Formula & Case & Functional & Remark & Transition-state energy relative to an isolated neutral dangling bond, gas-phase H$_{2}$ and a hole at the valence-band maximum of Si$_{0.75}$Ge$_{0.25}$ [eV] & Energy of the final configuration relative to an isolated uncharged dangling bond, H$_{2}$ in vacuum and a hole at the valence-band maximum of Si$_{0.75}$Ge$_{0.25}$ [eV] \\
\hline
Si₂Ge≡Ge• centre near the SiO$_{2}$/relaxed Si$_{0.75}$Ge$_{0.25}$(001) interface & 1.4 Å into the Si0.75Ge0.25 from interface 1, total charge +1, reaction: Ge-H + H in a bond of the channel → bare Ge + H2 & r²SCAN & one path at one site in one model; the same calculation in HSE06 missed its lab check & 1.09 & 0.31 \\